First-principles data

The point defect P_N in h-BN was studied in DD-RSH-CAM, where its closest phosphorus–boron distance, charge state +1 equals 1.81 angstrom, its displacement of P from the lattice site in charge state +1 equals 0.91 angstrom, its closest phosphorus–boron distance, charge state 0 equals 1.81 angstrom, its displacement of P from the lattice site in charge state 0 equals 0.88 angstrom, its closest phosphorus–boron distance, charge state -1 equals 1.84 angstrom and its displacement of P from the lattice site in charge state -1 equals 1.11 angstrom.